DFT results

InGaZnO4, recoiling O atom, layered, Ga/Zn-ordered structure, axes b < a < c, bonded to 2 Ga and 2 Zn, 182-atom cell at 0 K, kicked about 3° off [-100], 58° from pointing at a bonded neighbour, on a line that passes 0.5 Å from the Ga atom 3.9 Å ahead, one trajectory after a recoil of 24.8 eV | r2SCAN molecular dynamics (remark: may be off, as a trajectory didn't conserve energy well) | instantaneous KE of the primary recoil (t = 314.54 fs) 0.05 eV | instantaneous KE of the primary recoil (t = 468.28 fs) 0.05 eV
GaSb [F-43m], struck Ga lattice atom, 144-atom simulation box at 0 K, individual trajectory at recoil energy 7.57 eV, 4 bonded Sb neighbours, impulse along [-1 1 0.2] at 43° to the direction towards one of them, Ga atom 4.3 Å forward along the recoil axis and 0.6 Å off it | r2SCAN molecular dynamics | instantaneous KE of the primary recoil (t = 57.77 fs) 3.28 eV | instantaneous KE of the primary recoil (t = 86.39 fs) 2.12 eV | instantaneous KE of the primary recoil (t = 132.92 fs) 0.49 eV | instantaneous KE of the primary recoil (t = 192.92 fs) 0.14 eV | instantaneous KE of the primary recoil (t = 290.42 fs) 0.13 eV | instantaneous KE of the primary recoil (t = 440.42 fs) 0.03 eV
AlN [P63mc], struck Al lattice atom, wurtzite, coordinated by 4 N, 192-atom supercell at 0 K, recoil direction about 3° from [10-10] and 59° from the direction to a bonded neighbor, impact parameter 0.5 Å with the N atom 3.6 Å ahead, single trajectory at a recoil energy of 97.2 eV | r2SCAN molecular dynamics | instantaneous KE of the primary recoil (t = 35.63 fs) 0.14 eV | instantaneous KE of the primary recoil (t = 54.58 fs) 0.27 eV | instantaneous KE of the primary recoil (t = 82.19 fs) 0.34 eV | instantaneous KE of the primary recoil (t = 122.27 fs) 1.00 eV | instantaneous KE of the primary recoil (t = 179.98 fs) 0.97 eV | instantaneous KE of the primary recoil (t = 270.8 fs) 0.14 eV
SiC [P63mc], struck C lattice atom, polytype 4H, site: one of the inequivalent positions, coordination: 4 Si, cell: 192 atoms at 0 K, recoil direction: [-1 0.52 0.48 0.73], angle to bonded-neighbor direction: 45°, impact parameter: 0.9 Å to Si lying 4.3 Å ahead, recoil energy: 27.1 eV, one run | r2SCAN molecular dynamics | instantaneous KE of the primary recoil (t = 269.86 fs) 0.32 eV | instantaneous KE of the primary recoil (t = 407.57 fs) 0.08 eV
GaN [P63mc], struck N lattice atom, wurtzite, PKA bonded to 4 Ga, 192-atom supercell at 0 K, launched toward a bonded neighbor about 3° off that bond axis, 3° from the direction to a bonded neighbor, 71° from the c axis, impact parameter 0.1 Å with the Ga atom 1.9 Å ahead, single trajectory at a PKA energy of 29.7 eV | r2SCAN molecular dynamics | instantaneous KE of the primary recoil (t = 294.33 fs) 0.26 eV | instantaneous KE of the primary recoil (t = 438.19 fs) 0.04 eV
AlF3, struck F lattice atom, 176-atom α-AlF3 supercell at 0 K, 2-fold Al-coordinated recoil atom, kicked ≈3° from a bond, in towards the neighbour, 3° to the nearest bond, 124° off the c axis, b = 0.1 Å for the Al atom 1.8 Å ahead, one trajectory, T_recoil = 56.3 eV | r2SCAN molecular dynamics (remark: the pseudopotentials are a few % off in the closest collision) | instantaneous KE of the primary recoil (t = 342.76 fs) 0.17 eV
WSe2, struck Se lattice atom, 2H phase, CN = 3 (W), 150-atom supercell, T = 0 K, r2SCAN+rVV10 lattice parameters, v₀ ∥ [0.8 -1 0.2 -0.14], 60° from a bond axis, miss distance 1.5 Å to the Se atom 3.0 Å ahead, single MD trajectory, 15.7 eV PKA | r2SCAN molecular dynamics (remark: may be off, as a trajectory didn't conserve energy well) | instantaneous KE of the primary recoil (t = 6.66 fs) 14.81 eV | instantaneous KE of the primary recoil (t = 8.53 fs) 14.32 eV | instantaneous KE of the primary recoil (t = 12.38 fs) 13.11 eV | instantaneous KE of the primary recoil (t = 18.51 fs) 11.01 eV | instantaneous KE of the primary recoil (t = 27.65 fs) 8.34 eV | instantaneous KE of the primary recoil (t = 40.94 fs) 6.09 eV
AlAs [F-43m], struck As lattice atom, E_PKA = 17.2 eV, one run, T = 0 K, 144 atoms, CN = 4 (Al), initial velocity along [0.17 -1 0.01], 48° off the PKA→bonded neighbor vector, impact parameter b = 1.6 Å to Al 4.4 Å ahead | r2SCAN molecular dynamics | instantaneous KE of the primary recoil (t = 61.28 fs) 4.69 eV | instantaneous KE of the primary recoil (t = 93.47 fs) 1.32 eV | instantaneous KE of the primary recoil (t = 137.3 fs) 0.71 eV | instantaneous KE of the primary recoil (t = 200.6 fs) 1.11 eV | instantaneous KE of the primary recoil (t = 302.87 fs) 0.29 eV | instantaneous KE of the primary recoil (t = 453.83 fs) 0.13 eV